Simulation summary

When CrB-type YGe (space group Cmcm) is calculated with DFT (PBE), the density is 5.85 g/cm³, the energy above competing phases is -40 meV/atom, the cohesive energy is 4.86 eV/atom and the states at Fermi level is 0.49 per eV per atom. When TaMnB (space group P$\bar{6}$2m) is calculated with DFT (r2SCAN), the density is 12.49 g/cm³, the energy above competing phases is 19 meV/atom, the cohesive energy is 6.36 eV/atom and the states at Fermi level is 0.35 per eV per atom. When cubic Rb$_2$TeI$_6$ is calculated with DFT (PBE), the density is 4.14 g/cm³, the energy above competing phases is 11 meV/atom and the cohesive energy is 2.09 eV/atom. When CaAgI$_3$ (space group R$\bar{3}$m) is calculated with r²SCAN+rVV10, the density is 4.76 g/cm³, the energy above competing phases is 2 meV/atom and the cohesive energy is 3.16 eV/atom. We ran DFT (r2SCAN) on LiScHfS$_3$ (space group P3m1) and found that its density is 5.16 g/cm³, its energy above competing phases is 75 meV/atom, its cohesive energy is 5.31 eV/atom and its states at Fermi level is 0.43 per eV per atom. When KVH3 (space group P63/mmc) is calculated with DFT (r2SCAN), the density is 2.12 g/cm³, the energy above competing phases is -54 meV/atom and the cohesive energy is 2.85 eV/atom. We ran DFT (PBE) on La$_5$B$_2$N$_6$ (space group C2/m) and found that its density is 6.53 g/cm³, its energy above competing phases is -7 meV/atom, its cohesive energy is 6.34 eV/atom and its states at Fermi level is 0.11 per eV per atom. As measured, La5B2N6 (monoclinic) has a density of 6.55 g/cm³ (X-ray density). We ran DFT (r2SCAN) on Cs$_2$Te (space group Cmcm) and found that its density is 3.58 g/cm³ and its cohesive energy is 2.37 eV/atom. In experiments on Cs2Te (Pnma), the density is 4.3 g/cm³ (pycnometric). When La2ZnCoO6 (space group R-3) is calculated with r²SCAN+U, the density is 7.13 g/cm³ and the energy above competing phases is -4 meV/atom. We ran DFT (PBE) on VBO$_3$ (space group P6$_3$22) and found that its density is 3.94 g/cm³, its energy above competing phases is 95 meV/atom, its cohesive energy is 6.43 eV/atom and its states at Fermi level is 0.56 per eV per atom. We ran r²SCAN+rVV10 on kalicinite (KHCO$_3$) and found that its density is 2.28 g/cm³, its energy above competing phases is -61 meV/atom and its cohesive energy is 4.92 eV/atom. Measurements on it find a density of 2.17 g/cm³ (specific gravity). We ran DFT (r2SCAN) on Cs$_2$Nb$_3$Tc$_3$S$_6$ (space group Pm) and found that its density is 4.97 g/cm³ and its cohesive energy is 5.18 eV/atom. When Na$_3$Cu$_7$S$_7$ (space group R3m) is calculated with DFT (r2SCAN), the density is 4.19 g/cm³, the energy above competing phases is 22 meV/atom, the cohesive energy is 3.59 eV/atom and the states at Fermi level is 0.60 per eV per atom. When perovskite CaFeO$_3$ (space group Pnma) is calculated with r²SCAN+U, the density is 4.46 g/cm³ and the states at Fermi level is 0.06 per eV per atom. We ran DFT (r2SCAN) on TlSbO$_3$ (space group R$\bar{3}$) and found that its density is 6.79 g/cm³, its energy above competing phases is -101 meV/atom and its cohesive energy is 4.03 eV/atom. We ran DFT (r2SCAN) on BaAg$_2$SnSe$_4$ (space group I$\bar{4}$2m) and found that its density is 5.76 g/cm³ and its cohesive energy is 3.50 eV/atom. Experiment gives BaAg2SnSe4 (orthorhombic, I222) a density of 5.941 g/cm³ (calculated from X-ray cell). When AcPaO4 (space group R-3m) is calculated with DFT (r2SCAN), the density is 9.70 g/cm³, the energy above competing phases is -113 meV/atom and the cohesive energy is 7.46 eV/atom. When Gd$_2$Re$_2$Al (space group Immm) is calculated with DFT (r2SCAN), the density is 11.03 g/cm³, the energy above competing phases is 175 meV/atom, the cohesive energy is 5.43 eV/atom and the states at Fermi level is 0.52 per eV per atom. When orthorhombic CsAgCl$_2$ is calculated with DFT (r2SCAN), the density is 4.30 g/cm³, the energy above competing phases is -4 meV/atom and the cohesive energy is 3.01 eV/atom. We ran DFT (r2SCAN) on LiBC (space group F-43m) and found that its density is 2.63 g/cm³, its energy above competing phases is 614 meV/atom and its cohesive energy is 4.96 eV/atom. We ran r²SCAN+U on CsFeMo2O8 (space group C2/m) and found that its density is 3.72 g/cm³ and its energy above competing phases is -13 meV/atom. When BiCuF$_6$ (space group R$\bar{3}$) is calculated with DFT (r2SCAN), the density is 5.59 g/cm³ and the cohesive energy is 3.54 eV/atom. We ran DFT (r2SCAN) on MnRhCuSb (space group F$\bar{4}$3m) and found that its density is 9.33 g/cm³, its cohesive energy is 3.97 eV/atom and its states at Fermi level is 0.43 per eV per atom. We ran r²SCAN+U on MgVBrCl$_3$ (space group P2/m) and found that its density is 2.96 g/cm³ and its energy above competing phases is 71 meV/atom. We ran DFT (r2SCAN) on Fe$_2$WSi (space group P3m1) and found that its density is 10.83 g/cm³, its cohesive energy is 5.57 eV/atom and its states at Fermi level is 0.44 per eV per atom. We ran HSE06+D3 on ZrSiTe (space group P4/nmm) and found that its density is 6.94 g/cm³. In the lab, it shows a density of 6.309 g/cm³ (tetragonal, X-ray density from lattice parameters). When CoF$_3$ (space group P2$_1$/c) is calculated with r²SCAN+U, the density is 3.92 g/cm³. As measured, CoF3 (phase not stated) has a density of 3.88 g/cm³ (hexagonal crystals). When Ni2CoSe4 (space group C2/m) is calculated with DFT (r2SCAN), the density is 6.96 g/cm³ and the states at Fermi level is 0.51 per eV per atom. When Zr$_5$GaAl$_3$ (space group P6$_3$/mcm) is calculated with DFT (r2SCAN), the density is 5.62 g/cm³, the energy above competing phases is 65 meV/atom, the cohesive energy is 5.17 eV/atom and the states at Fermi level is 1.00 per eV per atom. We ran DFT (r2SCAN) on RhH2 (space group P63mc) and found that its density is 8.42 g/cm³, its energy above competing phases is 54 meV/atom and its states at Fermi level is 0.25 per eV per atom. We ran DFT (PBE) on Mn3TiO6 (space group R3) and found that its density is 4.89 g/cm³, its energy above competing phases is 33 meV/atom and its cohesive energy is 5.58 eV/atom. We ran DFT (r2SCAN) on Na3GaTeO6 (space group C2) and found that its density is 4.71 g/cm³, its energy above competing phases is 33 meV/atom and its cohesive energy is 4.03 eV/atom.